Calculated properties

Compound & Space group & System & Method & Remark & Result \\
\hline
amorphous indium gallium zinc oxide with an atomic ratio of In:Ga:Zn = 1:1:4 & - & O atom (of a hydroxyl; neighbours Zn at 1.99 Å (which has 4 O), In at 2.17 Å (6 O), Ga at 2.27 Å (5 O); H at 0.982 Å; 0.98 Å from the defect) at interstitial H (charge +1; as a hydroxyl; nearest metals Zn at 2.3 Å, Ga at 2.6 Å, Ga at 2.7 Å, In at 2.9 Å and Zn at 2.9 Å), 1 eV broadening, energies calibrated against the measured ZnO peak & LAK with a full core hole on r²SCAN geometries & such values missed their lab check; a learned potential made the glass & O K-edge onset energy (σ = 0.25 Mb) 533.79 eV; O K-edge absorption centroid position in the 528–548 eV window 539.42 eV; 1st peak energy in O K-XANES (of 3 peaks) 536.2 eV; photon energy of O K-edge absorption peak 2 of 3 538.5 eV; energy of the 3rd of 3 peaks in the O K-edge XAS spectrum 543.3 eV \\
WSi2 & I4/mmm & vacancy-mediated Nb diffusion, substitutional on the W site, paired with V_W & PBEsol on r²SCAN geometries & not checked against measurements; a structure wasn't relaxed in its final electronic state; an upper bound; activation energies built on it missed their lab check & activation energy for migration within the (001) plane 6.89 eV; upper bound on the barrier to 3D long-range migration, Em 9.85 eV; highest saddle-point energy for solute jumps, relative to the most stable solute–vacancy pair 6.23 eV \\
protolytic elimination of CH4 from Al(CH3)ClI + HI to form AlClI2 in the gas phase & - & - & transition-state theory with Eckart tunneling on ωB97M-V//ωB97X-D3(BJ) & this method missed its lab check on rates & log10 of the per-collision reaction probability at 100 °C in the high-pressure limit -8.8; log10 of the per-collision reaction probability at 200 °C in the high-pressure limit -7.9; log10 of the per-collision reaction probability at 300 °C in the high-pressure limit -7.3; log10 of the per-collision reaction probability at 400 °C in the high-pressure limit -6.9 \\
hydrogenated amorphous silicon carbide (SiC:H) with 42% H (modelled as Si40C44H60) & - & reaction Si-C + H2S → Si-SH + H-C of one molecule with one Si-C bond, at one 1.89 Å bond picked for a low product, with the attacked Si bonded to 4 C, and the leaving C to 1 H and 3 Si at angles of 84°, 113° and 116° to the bond & r²SCAN on r²SCAN+rVV10 geometries & not checked against measurements; the glass is a bond-switching model & reactant complex energy with respect to the isolated molecule and the empty glass 0.52 eV \\